formula  space group  case  functional  remark  result
Se4SnSr3  P4/mmm  -  r2SCAN+rVV10  -  mass per unit volume 4.89 g/cm³; decomposition energy (negative if stable) 23 meV per atom; E_coh 4.40 eV atom⁻¹
full-Heusler Fe2NbAl  Fm-3m  -  r2SCAN  -  heat of formation -0.22 eV atom⁻¹
HfNi3Au2  Cc  no spin  r2SCAN  -  heat of formation -0.34 eV atom⁻¹
NaBiCo2O6  R3  -  r2SCAN  -  atomic volume 10.8 A^3/atom
Co2MnNi2Th  Cmmm  -  r2SCAN  -  mass per unit volume 9.96 g/cm³; E_coh 4.83 eV atom⁻¹; electronic DOS g(EF) 0.67 per eV per atom
FeO(OH)·2H2O  P21  -  r2SCAN+rVV10  -  heat of formation -1.16 eV atom⁻¹
RbRhS2  R-3m  -  PBE  -  atomic volume 21.4 A^3/atom
In2S4Sn  Fd-3m  -  r2SCAN  -  calculated band-gap energy 0.20 eV
lead tungstate  I4_1/amd  compare: structure  PBE against the same structure  -  PBE energy above the lower-lying structure in the trial's report 20 meV per atom
AgGaSi2P4  I-42m  -  HSEsol  -  heat of formation -0.21 eV atom⁻¹
Li2O5  Cm  -  r2SCAN  the magnetic order is undecided  net spin moment 0.29 μB/atom
TlAuTe  P213  -  r2SCAN+rVV10  -  mass per unit volume 9.80 g/cm³; decomposition energy (negative if stable) 59 meV per atom; E_coh 3.04 eV atom⁻¹